{"formula": "diffusion of the Si vacancy along the coincidence interface of Si-terminated CoSi2(111) with Ru(0001)", "case": "domain matching at 7:13 surface unit cells, 5.2° twist, Ru carrying strains of 2% and 2%", "xc": "PBEsol", "remark": "the same calculation in r2SCAN missed its lab check; an idealized interface", "segregation energy of the defect from the CoSi₂ lattice interior (negative = trapped at the boundary) [eV]": -0.48}